DFT results

Q: What does r2SCAN+rVV10 give for C3 Co2 N6 [C2/m]?
A: The ΔEf is 0.17 eV/atom.

Q: What does HSEsol give for I4 Ra1 Sr1 [P21]?
A: The ΔEf is -1.91 eV/atom.

Q: What does r²SCAN give for F4 Fr2 Pb1 [Fd-3m]?
A: The ΔEf is -2.59 eV/atom.

Q: What does r²SCAN give for barium manganese carbonate (BaMn(CO3)2) [R-3]?
A: The ΔEf is -2.08 eV/atom.

Q: What does r²SCAN give for ordered TaW0.5Mo1.5P [Fmm2]?
A: The ΔEf is -0.47 eV/atom.

Task: estimate the r2SCAN+rVV10 result for silver tricyanomethanide (AgC4N3) [Ima2].
Answer: ΔEf 0.51 eV/atom

Task: estimate the r²SCAN result for Ni2 V1 [Cmcm].
Answer: ΔEf -0.22 eV/atom

Q: What does r2SCAN+U give for Fe3 Li2 O8 V1 [Imm2]?
A: The ΔEf is -2.00 eV/atom.

Q: What does r²SCAN give for Ca1 Er6 Po2 Pt2 [Imm2]?
A: The ΔEf is -1.03 eV/atom.

Task: estimate the r2SCAN+rVV10 result for Ba2 Hg1 Te3 [Cmcm].
Answer: ΔEf -1.45 eV/atom

Task: estimate the rev-vdW-DF2 result for Br3 C3 N3 O3 [Fmm2].
Answer: ΔEf -0.24 eV/atom

Q: What does r2SCAN+rVV10 give for Fe1 Na1 Se2 [I-42d]?
A: The ΔEf is -0.73 eV/atom.